{"compound": "SnWP2O8", "space_group": "C2/m, monoclinic", "method": "r2SCAN+U", "electron density of states mass [m_e]": 15, "effective density of conduction states at 300 K [per cm³]": 1.5e+21, "distance to the next conduction band of its spin [eV]": 0.96, "hole mass [m_e]": 6.6, "hole density of states mass [m_e]": 4.7, "effective density of valence states at 300 K [per cm³]": 2.5e+20}
{"compound": "CaLi4N2", "space_group": "I41/amd, tetragonal", "method": "DFT-r2SCAN", "electron density of states mass [m_e]": 0.33, "effective density of conduction states at 300 K [per cm³]": 4.8e+18, "distance to the next conduction band [eV]": 1.23, "hole mass [m_e]": 3.4, "hole density of states mass [m_e]": 6.5, "effective density of valence states at 300 K [per cm³]": 4.2e+20}
{"compound": "RbAcSeS", "space_group": "R3m", "method": "r2SCAN+rVV10", "electron density of states mass [m_e]": 1.7, "effective density of conduction states at 300 K [per cm³]": 5.3e+19, "distance to the next conduction band [eV]": 1.90, "hole mass [m_e]": 2.3, "hole density of states mass [m_e]": 6.1, "effective density of valence states at 300 K [per cm³]": 3.8e+20}
{"compound": "NpNa2N3", "space_group": "C2/m, monoclinic", "method": "DFT-r2SCAN", "electron density of states mass [m_e]": 11, "effective density of conduction states at 300 K [per cm³]": 9.7e+20, "distance to the next conduction band [eV]": 0.03, "hole mass [m_e]": 1.7, "hole density of states mass [m_e]": 2.8, "effective density of valence states at 300 K [per cm³]": 1.2e+20}
{"compound": "ScAuS2", "space_group": "C2/m, monoclinic", "method": "DFT-r2SCAN", "electron density of states mass [m_e]": 0.77, "effective density of conduction states at 300 K [per cm³]": 1.7e+19, "distance to the next conduction band [eV]": 0.99, "hole mass [m_e]": 0.65, "hole density of states mass [m_e]": 1.5, "effective density of valence states at 300 K [per cm³]": 4.5e+19}
{"compound": "Zr3PbO7", "space_group": "P21/m, monoclinic", "method": "DFT-r2SCAN", "electron density of states mass [m_e]": 1.2, "effective density of conduction states at 300 K [per cm³]": 3.4e+19, "distance to the next conduction band [eV]": 0.37, "hole mass [m_e]": 2.3, "hole density of states mass [m_e]": 5.2, "effective density of valence states at 300 K [per cm³]": 3e+20}
{"compound": "Nb3Ca13Si8O36", "space_group": "P1, triclinic", "method": "DFT-r2SCAN", "electron density of states mass [m_e]": 11, "effective density of conduction states at 300 K [per cm³]": 8.6e+20, "distance to the next conduction band of its spin [eV]": 0.31, "distance to the conduction bottom of the other spin [eV]": 0.05, "hole density of states mass [m_e]": 11, "effective density of valence states at 300 K [per cm³]": 9.2e+20}
{"compound": "RbZn2MnCl8", "space_group": "P-1", "method": "r2SCAN+U+rVV10", "electron density of states mass [m_e]": 3.1, "effective density of conduction states at 300 K [per cm³]": 1.4e+20, "distance to the next conduction band of its spin [eV]": 4.74, "distance to the conduction bottom of the other spin [eV]": 2.75, "hole mass [m_e]": 3.3, "hole density of states mass [m_e]": 2.8}
{"compound": "LaCmO2Cl2", "space_group": "P4mm", "method": "DFT-r2SCAN", "electron density of states mass [m_e]": 1.1, "effective density of conduction states at 300 K [per cm³]": 2.7e+19, "distance to the next conduction band of its spin [eV]": 0.09, "hole mass [m_e]": 5.9, "hole density of states mass [m_e]": 11, "effective density of valence states at 300 K [per cm³]": 9.3e+20}
{"compound": "Ca4ErO10B3", "space_group": "Cm, monoclinic", "method": "DFT-r2SCAN", "electron density of states mass [m_e]": 0.65, "effective density of conduction states at 300 K [per cm³]": 1.3e+19, "distance to the next conduction band [eV]": 0.78, "hole mass [m_e]": 4.4, "hole density of states mass [m_e]": 5.6, "effective density of valence states at 300 K [per cm³]": 3.3e+20}
{"compound": "Al2CaGeO6", "space_group": "R-3, rhombohedral", "method": "DFT-r2SCAN", "electron density of states mass [m_e]": 0.47, "effective density of conduction states at 300 K [per cm³]": 8e+18, "distance to the next conduction band [eV]": 1.91, "hole mass [m_e]": 3.1, "hole density of states mass [m_e]": 7.3, "effective density of valence states at 300 K [per cm³]": 5e+20}
{"compound": "NaMgCrCl6", "space_group": "P-31c", "method": "r2SCAN+U", "electron density of states mass [m_e]": 15, "effective density of conduction states at 300 K [per cm³]": 1.5e+21, "distance to the next conduction band of its spin [eV]": 0.00, "distance to the conduction bottom of the other spin [eV]": 1.29, "hole mass [m_e]": 5.9, "hole density of states mass [m_e]": 7.7}
{"compound": "TiInBa2S5", "space_group": "Cmc21, orthorhombic", "method": "r2SCAN+rVV10", "electron density of states mass [m_e]": 12, "effective density of conduction states at 300 K [per cm³]": 1e+21, "distance to the next conduction band of its spin [eV]": 0.02, "hole mass [m_e]": 7.0, "hole density of states mass [m_e]": 12, "effective density of valence states at 300 K [per cm³]": 1e+21}
{"compound": "GdNaBr4", "space_group": "P-1, triclinic", "method": "r2SCAN+rVV10", "electron density of states mass [m_e]": 40, "effective density of conduction states at 300 K [per cm³]": 6.4e+21, "distance to the next conduction band of its spin [eV]": 0.00, "distance to the conduction bottom of the other spin [eV]": 0.74, "hole mass [m_e]": 2.3, "hole density of states mass [m_e]": 2.0}
{"compound": "FeSb2O4", "space_group": "P42/mbc", "method": "r2SCAN+U", "electron density of states mass [m_e]": 1.9, "effective density of conduction states at 300 K [per cm³]": 6.6e+19, "distance to the next conduction band of its spin [eV]": 0.15, "hole density of states mass [m_e]": 28, "effective density of valence states at 300 K [per cm³]": 3.7e+21, "distance to the next valence band of its spin [eV]": 0.00}
{"compound": "Pd3SrO4", "space_group": "Pm-3n, cubic", "method": "HSE06+SOC", "electron density of states mass [m_e]": 0.47, "effective density of conduction states at 300 K [per cm³]": 8.1e+18, "hole mass [m_e]": 1.1, "hole density of states mass [m_e]": 0.93, "effective density of valence states at 300 K [per cm³]": 2.2e+19}